With optB88-vdW, we obtain for In3Y2SbTe6 (space group Cm) (remark: doubtful: the gap is so narrow that the bands may be inverted) a hole effective mass m_h* harmonically averaged over directions of 0.297 mₑ.